(2×1)-reconstructed Si(100) surface with each dimer atom capped by a single H, gain peak (mostly the scissor of CH2 bonded to C and Si) in the infrared difference spectrum (after less before, reacting groups only, field normal to the surface, 20 cm-1 line width) of the step Si-H* + Si(nPr)Cl3 → Si-Si(nPr)Cl2* + HCl, slab model with a cell area of 1.2 nm² by r2SCAN+rVV10 (remark: the product may have lower forms) -> vibrational frequency in the harmonic approximation 1415 1/cm